DFT results

Compound, Case, Functional, Remark, Result
one hafnium atom incorporated on the iridium sublattice of IrAl at 2.3 Å below the Al/Ir-terminated (110) face, -, RPBE on rescaled rev-vdW-DF2 geometries, the same calculation in rev-vdW-DF2 missed its lab check on pure metals, reaction energy ΔE for host + Hf(s) → Hf-substituted host + Ir(s) 0.65 eV; energy of segregation from the corresponding site 4.4 Å deep to this site (negative if favorable) -1.30 eV
"5-atom Mo cluster on hydroxylated monoclinic HfO2(-111), with 2.3 terminal OH and 2.3 bridging OH per nm²", lowest flat-lying form, r2SCAN+rVV10, the flat form isn't level, minimum intra-cluster Mo-Mo bond length 2.08 angstrom; shortest distance to a surface O atom 2.08 angstrom; Bader charge transfer from the cluster to the support (positive when the cluster loses electrons) 0.75 e; net Hirshfeld spin moment of the cluster 0.0 Bohr magnetons; energy to detach the cluster from the support with its shape held frozen (positive if bound) 6.64 eV
amorphous Ga2O3, "O atom (bonded to 3 Ga at 1.81 to 1.94 Å) (the lower in coupling of 2 such), defect-free, quenched sample 1", LAK on r2SCAN geometries, such values missed their lab check; a learned potential made the glass, ¹⁷O quadrupolar coupling constant C_Q 4.21 MHz
CH2CHC(ads) → CHCHC(ads) + H(ads) on ε-TaN(10-11) (N termination), -, rev-vdW-DF2, not checked against measurements, ΔE_rxn (species adsorbed separately) -0.25 eV
amorphous Ga-Zn oxide (Ga:Zn = 1:1), "Zn atom (neighbours O at 1.96, 2.00, 2.01 and 2.01 Å; nearest metal Ga at 2.69 Å; 2.57 Å from the defect) at an O vacancy (charge +1; the missing O was bonded to 2 Ga and 1 Zn; nearest metals Ga at 1.7 Å, Ga at 1.9 Å, Zn at 2.6 Å, Zn at 2.8 Å and Ga at 3.3 Å)", LAK on r2SCAN geometries, a learned potential made the glass; it may ionize in a larger cell; this form is never the stable one in HSE06, integrated s spin density within the atom's PAW sphere 0.007 electrons; atomic p spin population (PAW sphere) 0.005 electrons; atomic d spin population ρd within the PAW radius 0.010 electrons
SiO2(101) surface (α-cristobalite) bearing 4.9 OH/nm² as single silanols, "reaction O-InMe2* + NH3 → O-InMe(NH2)* + CH4 (co-reactant's ligand exchange; following O-H* + InMe3 → O-InMe2* + CH4; the grafted In is bonded to one O and one OH of the surface), 1.63 nm² cell", RPBE//r2SCAN+rVV10, not checked against measurements, "reactant adsorption energy (negative if bound) -0.58 eV; overall reaction energy, from separated reactants to separated products -0.64 eV; reaction energy for the lowest-energy site found, between separated reactants and separated products -0.64 eV; ΔE_rxn from the separated reactants to the adsorbed products, prior to desorption -0.51 eV; energy required to desorb the gaseous product -0.13 eV"
"Ru(0001), with a full layer of H in fcc hollows", "C atom (in CHF3, which has no bond to the surface; bonded to H and 3 F) of reacted CF3 (turned into CHF3 (with H from the slab, with no bond to the surface)), coverage 0.99 per nm²", RPBE ΔSCF on r2SCAN+rVV10 geometries, not checked against measurements; other products may be lower, "C 1s chemical shift from carbon bonded to 4 H in the free CH4 molecule, vacuum-referenced by adding the adsorbate-free surface's work function 5.71 eV"
CO on a chlorinated rutile TiO2(110) slab with 2.6 terminal and 2.6 bridging Cl per square nanometre, "coverage 0.87 per nm², intact", rev-vdW-DF2//r2SCAN+rVV10, not checked against measurements; depends on the slab's thickness, adsorption energy (negative if bound) -0.51 eV